Simulation summary

Cr₂MnS₄ in C2/m by r2SCAN => density 3.83 g/cm³, energy above competing phases 49 meV/atom, cohesive energy 4.21 eV/atom
Ag2TeI6 in Cc by HSE06 => calculated least direct gap 2.03 eV
AgBr₂IRb₂ in Pnma by HSEsol => calculated band gap 3.78 eV
CrCs₂O₄ in C2/m by PBE => energy of formation -2.03 eV per atom [experimental value: CrCs2O4 (Pnma): formation enthalpy -341.45 kcal/mol, or -2.1152 eV/atom (298.15 K, solution calorimetry)]
AuNaTe in P6₃/mmc by r2SCAN => density 7.22 g/cm³, energy above competing phases 13 meV/atom, cohesive energy 2.87 eV/atom, states at Fermi level 0.026 per eV per atom
B₄CoGd in Pbam by r2SCAN (remark: the magnetic order is undecided) => net moment 0.16 μB per atom
half-Heusler BiPdY in F4̄3m by PBE => density 8.81 g/cm³, cohesive energy 4.43 eV/atom, states at Fermi level 0.01 per eV per atom
AgPS in Pnma by r2SCANh => calculated least direct gap 1.01 eV, density 4.56 g/cm³, energy above competing phases 40 meV/atom
CoScO3 in Pnma by PBE => volume 9.4 Å³ per atom
NaYCu2O4 in P4/mmm by r2SCAN+rVV10 => net moment 0.00 μB per atom
Ba₂LaO₆Ta in C2/m by r2SCAN => energy of formation -3.39 eV per atom
CrIrP in P6̄2m by PBE => net moment 0.00 μB per atom
CuITe₃Y₂ in P3m1 by HSE06 => calculated band gap 0.85 eV
PdPtSi in I4̄m2 by PBE => volume 15.7 Å³ per atom
Ga₂MnSe₄ in I4̄2m by r2SCAN => net moment 0.00 μB per atom
Ba₂F₇Lu in P1̄ by HSE06 => calculated band gap 8.91 eV